Simulation summary

## isolated Mo adatom on Cu(100) with 25% Al in the top layer
transition-state theory on RPBE with r2SCAN+rVV10's prefactor results
remark: not checked against measurements; the added element's arrangement is assumed; the prefactor is assumed, and may be tenfold off
exchange rate per path with a surface atom at 25 °C: 55000 s⁻¹
exchange rate per path with a surface atom at 100 °C: 2e+06 s⁻¹
exchange rate per path with a surface atom at 250 °C: 1.1e+08 s⁻¹
exchange rate per path with a surface atom at 400 °C: 1.1e+09 s⁻¹

## isolated Mo adatom on Ta(110) with 25% Si in the top layer
transition-state theory on PBEsol with r2SCAN+rVV10's prefactor results
remark: not checked against measurements; the added element's arrangement is assumed; the prefactor is assumed, and may be tenfold off
exchange rate per path with a surface atom at 25 °C: 0.00062 s⁻¹
exchange rate per path with a surface atom at 100 °C: 1.0 s⁻¹
exchange rate per path with a surface atom at 250 °C: 4600 s⁻¹
exchange rate per path with a surface atom at 400 °C: 500000 s⁻¹

## isolated Cu adatom on Cu-doped Mo(110) (25% substitution in the first layer)
transition-state theory on RPBE with r2SCAN+rVV10's prefactor results
remark: not checked against measurements; the added element's arrangement is assumed; the prefactor is assumed, and may be tenfold off
exchange rate per path with a surface atom at 25 °C: 0.027 s⁻¹
exchange rate per path with a surface atom at 100 °C: 18 s⁻¹
exchange rate per path with a surface atom at 250 °C: 28000 s⁻¹
exchange rate per path with a surface atom at 400 °C: 1.7e+06 s⁻¹

## single Al adatom on the Al_0.75Si_0.25 surface alloy on Al(111) (alloyed in the top layer only)
transition-state theory on PBEsol with r2SCAN+rVV10's prefactor results
remark: not checked against measurements; the added element's arrangement is assumed; the prefactor is assumed, and may be tenfold off
exchange rate per path with a surface atom at 25 °C: 3500 s⁻¹
exchange rate per path with a surface atom at 100 °C: 220000 s⁻¹
exchange rate per path with a surface atom at 250 °C: 2.6e+07 s⁻¹
exchange rate per path with a surface atom at 400 °C: 3.6e+08 s⁻¹

## isolated Ru adatom on W(110) with 25% Au in the top layer
transition-state theory on RPBE with r2SCAN+rVV10's prefactor results
remark: not checked against measurements; the adatom is metastable, as it's lower once it enters or rearranges the surface; the added element's arrangement is assumed; the prefactor is assumed, and may be tenfold off
exchange rate per path with a surface atom at 25 °C: 0.18 s⁻¹
exchange rate per path with a surface atom at 100 °C: 83 s⁻¹
exchange rate per path with a surface atom at 250 °C: 88000 s⁻¹
exchange rate per path with a surface atom at 400 °C: 4.2e+06 s⁻¹

## isolated Mo adatom on Co(0001) with 25% Mg in the top layer
transition-state theory on RPBE results
remark: not checked against measurements; the adatom is metastable, as it's lower once it enters or rearranges the surface; a lower route may have been missed; the added element's arrangement is assumed; the prefactor is assumed, and may be tenfold off
exchange rate per path with a surface atom at 25 °C: 1.3e-10 s⁻¹
exchange rate per path with a surface atom at 100 °C: 4.5e-06 s⁻¹
exchange rate per path with a surface atom at 250 °C: 0.69 s⁻¹
exchange rate per path with a surface atom at 400 °C: 510 s⁻¹

## isolated Mo adatom on Ru(0001) with 25% In in the top layer
transition-state theory on RPBE with PBEsol's prefactor results
remark: not checked against measurements; the added element's arrangement is assumed; the prefactor is assumed, and may be tenfold off
exchange rate per path with a surface atom at 25 °C: 5.6e-23 s⁻¹
exchange rate per path with a surface atom at 100 °C: 5.5e-16 s⁻¹
exchange rate per path with a surface atom at 250 °C: 5.2e-08 s⁻¹
exchange rate per path with a surface atom at 400 °C: 0.0014 s⁻¹

## molybdenum adatom on magnesium (0001)
transition-state theory on PBEsol with r2SCAN+rVV10's prefactor results
remark: the same calculation in r2SCAN+rVV10 missed its lab check on barriers; the prefactor is assumed, and may be tenfold off; only a scale, as the barrier is under 3 kT
exchange rate per path with a surface atom at 400 °C: 7.7e+10 s⁻¹

## cobalt adatom on iridium (100)
transition-state theory on PBEsol with r2SCAN+rVV10's prefactor results
remark: the same calculation in r2SCAN+rVV10 missed its lab check on barriers; the prefactor is assumed, and may be tenfold off
exchange rate per path with a surface atom at 25 °C: 4.1e-11 s⁻¹
exchange rate per path with a surface atom at 100 °C: 1.8e-06 s⁻¹
exchange rate per path with a surface atom at 250 °C: 0.35 s⁻¹
exchange rate per path with a surface atom at 400 °C: 300 s⁻¹